DFT results

formula, symmetry, case, theory, remark, total energy per atom referenced to the zinc-blende (B3) structure [meV/atom]
BAs, P6_3/mmc, -, PET-OMat-S (machine-learned potential), -, 1033
B1 CdS, -, Pmmn before relaxation, MACE-MPA-0 (machine-learned potential), doubtful: it includes the strain energy of another functional's geometry, 133.3